SrAgLaIn (P4mm, #99) (cell parameters taken from SrMgLaIn) was studied in SCAN+rVV10 (remark: doubtful), where its ⟨v$_{F}$⟩ equals 3.414 10⁵ m/s.
Within r2SCAN, CaAlSi (P4/nmm, #129) is found to have a ρ(300 K) of 26.6 micro-ohm cm.
Within EAM (force field), TiCo$_{2}$Al$_{2}$ (I4/mmm, #139) is found to have a Hill shear modulus of 34.44 GPa, a VRH Young's modulus of 92.64 GPa, a single-crystal elastic constant C11 of 172.6 GPa, a single-crystal elastic constant C12 of 70.17 GPa, a single-crystal elastic constant C13 of 92.53 GPa and a single-crystal elastic constant C33 of 93.63 GPa.
Ga$_{3}$AlAs$_{2}$Sb$_{2}$ (P3m1, #156) (-3% biaxial strain parallel to (11-20)) was studied in r2SCAN, where its lowest zone-center optical phonon frequency (negative if imaginary) equals 34.52 cm-1.
HfNiCuIn (F-43m) was studied in HSE06, where its D(E) averaged from about 0.2 eV below to about 0.2 eV above E$_{F}$ equals 0.289 states/eV per atom and its ⟨v$_{F}$⟩ equals 5.835 10⁵ m/s.
Within PBEsol, YSi$_{2}$NbO$_{8}$ (I-4m2, #119) is found to have a hole effective mass (harmonic mean over directions) of 2.408 m0, a Hill shear modulus of 94.13 GPa, a VRH Young's modulus of 245.2 GPa, a single-crystal elastic constant C11 of 384.9 GPa and a single-crystal elastic constant C12 of 59.35 GPa.
PdPbF$_{6}$ (R-3, #148) was studied in MS2, where its hole effective mass (harmonic mean over directions) equals 3.023 m0.
Within LDA, Ti$_{8}$FeRuPd$_{2}$ (I4/mmm, #139) (remark: doubtful: it includes the strain energy of another functional's geometry) is found to have a formation energy from the elements of -0.43 eV atom⁻¹.